DFT results

At the r2SCAN+rVV10 level, Rb3PdF5 in P4/mbm shows an atomic volume of 18.9 A^3/atom. According to r2SCAN+U+rVV10, MnFeCl4 in R-3m has an atomic volume of 22.2 A^3/atom.